{"compound": "Hf3Pt2S7Se3", "space_group": "No. 156", "method": "v2-sregTM", "calculated smallest direct gap [eV]": 0.966}
{"compound": "TcF6", "space_group": "No. 148", "system": "at 2 GPa", "method": "r2SCAN+D3(BJ)", "calculated band-gap energy [eV]": 0.00}
{"compound": "K4Ge4As2SbP", "space_group": "No. 8", "method": "DFT (r2SCAN)", "V/N [Å3/atom]": 28.0}
{"compound": "ScCu2Ga4", "space_group": "No. 139", "system": "at 8 GPa", "method": "DFT (PBEsol)", "density of states N(E) averaged over approximately EF ± 0.2 eV [states/eV per atom]": 0.419}
{"compound": "Sc3Ga2Al3As8", "space_group": "Cmm2", "method": "DFT (PBEsol)", "enthalpy of formation [eV per atom]": -0.49}
{"compound": "ZB InP", "system": "+4.5% shear strain between [001] and [110]", "method": "r2SCANh", "calculated smallest direct gap [eV]": 1.403, "E_strain [meV/atom]": 7.842, "shear stress τ [GPa]": 2.172, "experiment": "unstrained InP (zincblende, F-43m): band gap 1.42 eV (direct)"}
{"compound": "MnFe2Ge3", "space_group": "Cmmm", "method": "hybrid DFT (HSE06)", "calculated band-gap energy [eV]": 0.00}
{"compound": "NbNiSi3", "space_group": "No. 65", "method": "PET-OMat-S (machine-learned potential)", "enthalpy of formation [eV per atom]": -0.31}
{"compound": "Hf2CN", "space_group": "No. 129", "method": "r2SCAN-L", "density of states N(E) averaged over approximately EF ± 0.4 eV [states/eV per atom]": 0.181, "relative energy E_rel (reference: Pmm2 ordering) [meV/atom]": 11.45}
{"compound": "MgZnSSe", "space_group": "No. 160", "method": "DFT (PBEsol)", "directionally averaged hole effective mass (harmonic mean) [m0]": 0.415}
{"compound": "Cr3Pt13", "space_group": "Amm2", "method": "MVS", "remark": "not the ground state", "density of states N(E) averaged over approximately EF ± 0.4 eV [states/eV per atom]": 1.026, "spin polarization ratio near the Fermi energy [%]": 46.87, "max. atomic spin moment ms [Bohr magnetons]": 3.274}
{"compound": "Lu2Pb2O7", "space_group": "No. 227", "method": "DFT (r2SCAN)", "enthalpy of formation [eV per atom]": -2.30}
{"compound": "PbCdSnSe3", "space_group": "No. 44", "method": "DFT (r2SCAN)", "enthalpy of formation [eV per atom]": -0.56}
{"compound": "KSnAs", "space_group": "No. 186", "system": "+2% biaxial strain in the (10-10) plane", "method": "DFT (r2SCAN)", "calculated smallest direct gap [eV]": 0.673}
{"compound": "ordered Ni3Si0.5Ge0.5", "space_group": "No. 123", "method": "DFT (PBEsol)", "V/N [Å3/atom]": 10.6}
{"compound": "Mo2WVSe5Te3", "space_group": "No. 6", "system": "at 1.5 GPa", "method": "mBEEF", "calculated band-gap energy [eV]": 0.00}